First-principles data

Task: estimate the r²SCAN result for the (110) surface plane of Cu2HgGeSe2Te2 [Fmm2, no. 42] (8.9 Å film).
Answer: surface energy 0.45 J/m²

Task: estimate the WC result for the (11-20) surface plane of Sr2TeBr2 [P-3m1, no. 164] (7.1 Å film) (remark: doubtful: it includes the strain energy of another functional's geometry).
Answer: surface energy 0.46 J/m²

Task: estimate the r²SCAN result for the (010) surface plane of FeTi2Si2 [C2/m, no. 12] (5.6 Å film) (remark: doubtful: the cells may be in different spin or electronic states, so their differences needn't come from the stated change).
Answer: surface energy 2.42 J/m²

Q: What does r²SCAN give for the (010) surface of Na2HgF4 [C2/m] (5.1 Å film)?
A: The surface energy is 0.53 J/m².

Q: What does HISS give for the (11-20) surface plane of BaNi3 [R-3m, no. 166] (8.1 Å film) (remark: doubtful: it includes the strain energy of another functional's geometry)?
A: The surface energy is 1.09 J/m².

Q: What does r²SCAN give for the (010) surface plane of ordered TiTa0.5Nb1.5 [P-1, no. 2] (10.7 Å film)?
A: The surface energy is 2.36 J/m².

Q: What does r²SCAN give for the (101) surface plane of Ir2PdGa3 [P4/mmm, no. 123] (14.0 Å film)?
A: The surface energy is 1.76 J/m².

Task: estimate the PBEsol result for the (10-10) surface plane of ScV2B6 [P6/mmm, no. 191] (13.6 Å film).
Answer: surface energy 4.27 J/m²

Task: estimate the HSE06 result for the (100) surface of SrMoO4 [Cmcm] (11.4 Å film).
Answer: surface energy 0.22 J/m²

Q: What does HSE06 give for the (11-20) surface of TaFeB4 [P6/mmm] (9.3 Å film) (remark: doubtful: it includes the strain energy of another functional's geometry)?
A: The surface energy is 3.05 J/m².

Q: What does HSE06 give for the (11-20) surface plane of LaAgPb [P6_3mc, no. 186] (7.3 Å film) (remark: doubtful: it includes the strain energy of another functional's geometry)?
A: The surface energy is 0.99 J/m².

Task: estimate the PBEsol result for the (010) surface of SrCaAg [C2/m] (8.7 Å film).
Answer: surface energy 0.60 J/m²

Task: estimate the r²SCAN result for the (11-20) surface plane of Ti3TaAl2C2 [P3m1, no. 156] (6.1 Å film).
Answer: surface energy 2.67 J/m²

Q: What does r²SCAN give for the (010) surface of SrLa5Au6 [Cmmm] (7.9 Å film)?
A: The surface energy is 0.83 J/m².

Q: What does PBEsol give for the (100) surface plane of La2AgSn2 [P4/mbm, no. 127] (7.6 Å film)?
A: The surface energy is 0.99 J/m².

Task: estimate the SevenNet-0 (machine-learned potential) result for the (001) surface plane of ThCrS3 [Pnma, no. 62] (11.7 Å film) (remark: not the ground state).
Answer: surface energy 0.57 J/m²